Simulation summary

crystal	symmetry	system	theory	result
ordered Zr0.75Ti0.25O2	Pm-3m, No. 221	-	SevenNet-l3i5 (machine-learned potential)	cell volume per atom 10.9 Å³ per atom
RuCo2Al	Fm-3m	-	LDA	cell volume per atom 11.6 Å³ per atom
tin germanide Sn5Ge	F222, No. 22	-1% isotropic strain within the (001) plane	PET-OMAD-S (machine-learned potential)	total energy per atom referenced to zero strain 1.377 meV atom⁻¹; ⟨σ_∥⟩ (tension positive) -0.836 GPa
cubic perovskite HgCsF3	-	-	PET-MAD-S 1.6 (machine-learned potential)	bulk modulus K 58 GPa